Simulation summary

Crystal, Space group, Method, Remark, Result
sulvanite copper tantalum telluride, -, "a calculation of effective masses (r2SCAN on HSE06's structure, without spin-orbit coupling)", -, "electron mass in the lightest direction 1.06 mₑ; electron mass in the heaviest direction 1.06 mₑ; density-of-states mass of the electrons 2.41 mₑ; electrons' distance to the next band at their edge 0.53 eV; electrons' least distance to the next band, among the states near their edge 0.38 eV; mean hole mass 0.62 mₑ"
CuGaSi2As4, Pc, DFT-r2SCAN, -, "electron mass in the lightest direction 0.23 mₑ; electron mass in the heaviest direction 0.52 mₑ; density-of-states mass of the electrons 0.78 mₑ; electrons' distance to the next band at their edge 0.47 eV; electrons' least distance to the next band, among the states near their edge 0.20 eV; distance from the electrons' edge to the other spin's 0.00 eV"
Ra2YPaO6, Fm-3m, DFT-r2SCAN, or more, electron mass in the lightest direction 50 mₑ; electron mass in the heaviest direction 50 mₑ
CaIn2O4, C2/m, DFT-r2SCAN, -, electron mass in the lightest direction 0.308 mₑ; electron mass in the heaviest direction 0.404 mₑ; density-of-states mass of the electrons 0.334 mₑ; electrons' distance to the next band at their edge 3.18 eV; hole mass in the lightest direction 0.904 mₑ; hole mass in the heaviest direction 8.531 mₑ
LiCuHfSe3, Cmc2_1, DFT-r2SCAN, -, "electron mass in the lightest direction 0.29 mₑ; electron mass in the heaviest direction 2.67 mₑ; density-of-states mass of the electrons 1.28 mₑ; electrons' distance to the next band at their edge 0.28 eV; electrons' least distance to the next band, among the states near their edge 0.00 eV; hole mass in the lightest direction 0.63 mₑ"
Mg3In2N4, C2, DFT-r2SCAN, -, "electron mass in the lightest direction 0.14 mₑ; electron mass in the heaviest direction 0.18 mₑ; density-of-states mass of the electrons 0.15 mₑ; electrons' distance to the next band at their edge 2.25 eV; electrons' least distance to the next band, among the states near their edge 2.18 eV; distance from the electrons' edge to the other spin's 0.00 eV"
SbAsO4, P21/m, DFT-r2SCAN, -, "electron mass in the lightest direction 0.52 mₑ; electron mass in the heaviest direction 2.63 mₑ; density-of-states mass of the electrons 2.98 mₑ; electrons' distance to the next band at their edge 0.03 eV; electrons' least distance to the next band, among the states near their edge 0.00 eV; distance from the electrons' edge to the other spin's 0.00 eV"
Cu2ZrBr6, R-3, r2SCAN+D4, -, "electron mass in the lightest direction 1.39 mₑ; electron mass in the heaviest direction 24.73 mₑ; density-of-states mass of the electrons 6.43 mₑ; electrons' distance to the next band at their edge 0.26 eV; electrons' least distance to the next band, among the states near their edge 0.12 eV; hole mass in the lightest direction 1.69 mₑ"
BaHfN2, P4/nmm, DFT-PBE, -, electron mass in the lightest direction 0.207 mₑ; density-of-states mass of the electrons 0.959 mₑ; electrons' distance to the next band at their edge 0.25 eV; hole mass in the lightest direction 0.572 mₑ; hole mass in the heaviest direction 4.156 mₑ; density-of-states mass of the holes 3.475 mₑ
Li2Ba3CuAs3, P3m1, DFT-r2SCAN, -, "electron mass in the lightest direction 0.31 mₑ; electron mass in the heaviest direction 0.45 mₑ; density-of-states mass of the electrons 0.28 mₑ; electrons' distance to the next band at their edge 0.35 eV; electrons' least distance to the next band, among the states near their edge 0.31 eV; hole mass in the lightest direction 0.29 mₑ"
AuAlTe2, Ibam, r2SCAN+D4, -, "electron mass in the lightest direction 0.21 mₑ; electron mass in the heaviest direction 0.39 mₑ; density-of-states mass of the electrons 0.26 mₑ; electrons' distance to the next band at their edge 1.18 eV; electrons' least distance to the next band, among the states near their edge 1.07 eV; hole mass in the lightest direction 0.20 mₑ"
ordered GeAs0.75P1.25, Cm, DFT-r2SCAN, -, "electron mass in the lightest direction 0.38 mₑ; electron mass in the heaviest direction 1.31 mₑ; density-of-states mass of the electrons 3.62 mₑ; electrons' distance to the next band at their edge 0.41 eV; electrons' least distance to the next band, among the states near their edge 0.06 eV; hole mass in the lightest direction 0.58 mₑ"
titanium triselenide, P2_1/m, r2SCAN+rVV10, -, "electron mass in the lightest direction 0.19 mₑ; electron mass in the heaviest direction 2.69 mₑ; density-of-states mass of the electrons 2.18 mₑ; electrons' distance to the next band at their edge 0.30 eV; electrons' least distance to the next band, among the states near their edge 0.05 eV; hole mass in the lightest direction 0.38 mₑ"
RbYTe2, P63/mmc, "a calculation of effective masses (r2SCAN on HSE06's structure, without spin-orbit coupling)", -, "electron mass in the lightest direction 0.49 mₑ; electron mass in the heaviest direction 0.73 mₑ; density-of-states mass of the electrons 1.42 mₑ; electrons' distance to the next band at their edge 0.32 eV; electrons' least distance to the next band, among the states near their edge 0.16 eV; mean hole mass 0.65 mₑ"
PdZr2Se4, Pm, DFT-r2SCAN, -, "electron mass in the lightest direction 0.31 mₑ; electron mass in the heaviest direction 1.13 mₑ; density-of-states mass of the electrons 0.52 mₑ; electrons' distance to the next band at their edge 0.31 eV; electrons' least distance to the next band, among the states near their edge 0.24 eV; hole mass in the lightest direction 0.31 mₑ"
LuCuSeS, P3m1, DFT-r2SCAN, -, electron mass in the lightest direction 0.519 mₑ; electron mass in the heaviest direction 1.711 mₑ; density-of-states mass of the electrons 1.949 mₑ; electrons' distance to the next band at their edge 2.12 eV; hole mass in the lightest direction 0.398 mₑ; hole mass in the heaviest direction 1.095 mₑ
YCd2SbO6, R3, DFT-r2SCAN, -, "electron mass in the lightest direction 0.30 mₑ; electron mass in the heaviest direction 0.33 mₑ; density-of-states mass of the electrons 0.31 mₑ; electrons' distance to the next band at their edge 3.16 eV; electrons' least distance to the next band, among the states near their edge 3.08 eV; hole mass in the lightest direction 3.71 mₑ"